Au₂TaSe (#166) was studied in HSE (remark: without LO-TO splitting), where its highest optical phonon frequency at Γ equals 157 cm⁻¹.